Simulation summary

When FeKGe3O8 (P-1) is calculated with r2SCAN+U, the density is 3.51 g/cc and the formation energy with respect to competing phases is 41 meV atom⁻¹.
We ran r2SCAN+rVV10 on IrNb3Mo2Te8 (P1) and found that its density is 7.54 g/cc, its formation energy with respect to competing phases is 61 meV atom⁻¹, its cohesive energy is 4.70 eV atom⁻¹ and its D(EF) is 0.31 per eV per atom.
We ran DFT-r2SCAN on Be3Cd4Si3O12Se (P-43n) and found that its density is 4.47 g/cc and its cohesive energy is 5.28 eV atom⁻¹.
We ran r2SCAN+U+rVV10 on PdCu3Si4O12 (Pmma) and found that its density is 4.33 g/cc and its formation energy with respect to competing phases is 87 meV atom⁻¹.
We ran DFT-r2SCAN on AlAu (P4/nmm) and found that its density is 11.09 g/cc, its cohesive energy is 3.89 eV atom⁻¹ and its D(EF) is 0.26 per eV per atom. Experiment gives AlAu (distorted MnP (B31) type, P21/m) a density of 11 g/cm³ (X-ray density, Guinier X-ray diffraction).
We ran DFT-r2SCAN on Ti2C (P63mc) (no spin) and found that its density is 4.51 g/cc, its cohesive energy is 6.37 eV atom⁻¹ and its D(EF) is 0.876 per eV per atom.
We ran r2SCAN+rVV10 on In2MgSiP4 (I-42m) and found that its density is 3.66 g/cc, its formation energy with respect to competing phases is 6 meV atom⁻¹ and its cohesive energy is 3.69 eV atom⁻¹.
We ran DFT-r2SCAN on α-titanium (P6_3/mmc) and found that its density is 4.59 g/cc, its formation energy with respect to competing phases is 22 meV atom⁻¹, its cohesive energy is 4.67 eV atom⁻¹ and its D(EF) is 0.81 per eV per atom. Measurements on it find a density of 4.5 g/cm³ (wire) and a cohesive energy of 4.86 eV per atom (298 K).
We ran DFT-PBEsol on Fe2LaSi2C (I4/mmm) and found that its density is 5.96 g/cc, its formation energy with respect to competing phases is 186 meV atom⁻¹ and its D(EF) is 0.70 per eV per atom.
We ran DFT-r2SCAN on Co3(BO3)2 (Pnnm) and found that its density is 4.72 g/cc and its cohesive energy is 5.75 eV atom⁻¹.
We ran r2SCAN+U+rVV10 on Ti2O3 (titanium sesquioxide) (C2/c) and found that its density is 4.49 g/cc and its formation energy with respect to competing phases is 5 meV atom⁻¹. In the lab, Ti2O3 (R-3c) shows a density of 4.486 g/cm³ (298 K).
We ran DFT-r2SCAN on Ti3C2O2 (R-3m) and found that its density is 4.27 g/cc, its formation energy with respect to competing phases is 141 meV atom⁻¹, its cohesive energy is 6.87 eV atom⁻¹ and its D(EF) is 0.11 per eV per atom.